Calculated properties

PET-OMat corrected by r2SCAN, by classical dynamics run on Ca4Mn2O7 [Cmce], temperature: 1600 finished: average linear CTE (300–1600 K, MD with a DFT-corrected MLIP) = 16.2 10⁻⁶/K